Simulation summary

potassium azide (Pnnm)
functional: r²SCAN+rVV10
shear modulus: 3.4 GPa
elastic modulus: 9.8 GPa

Fe4ZnB4 (Pmmn)
functional: r2SCAN
shear modulus: 140.5 GPa
elastic modulus: 345 GPa